rhombohedral La2FeAlO6 in R-3, No. 148 by DFT-PBE (remark: doubtful) => harmonic average of the effective mass of holes over crystal directions 1.912 m_e
rhombohedral Sc2CS in R3m, No. 160 by PET-MAD-S 1.6 (machine-learned potential) => Hill shear modulus 19.20 GPa, Young's modulus (Voigt–Reuss–Hill average) 53.29 GPa, second-order elastic constant C11 118.3 GPa, second-order elastic constant C12 60.57 GPa, second-order elastic constant C13 49.36 GPa, second-order elastic constant C33 158.5 GPa
InAl3N4 in P3m1, -1.5% biaxial strain in the (0001) plane by DFT-PBEsol => relative change in the (0001) interplanar spacing 0.859 %
rhombohedral antimony, +1.5% (0001) biaxial strain by DFT-PBEsol => cell length a 4.389 angstrom, unit-cell parameter c 10.87 angstrom, crystallographic density D_x 6.691 g/cm^3, average nearest-neighbor distance ⟨d_NN⟩ 2.951 angstrom, distance from antimony to the closest atom in its first coordination shell 2.951 angstrom, longest Sb–neighbour distance in the first coordination sphere 3.298 angstrom; vs expt.: unstrained Sb (R-3m): density 6.7 g/cm³ (cast); unstrained Sb (α, R-3m): a = 4.308, c = 11.274 Å (298 K, average of several determinations, X-ray diffraction)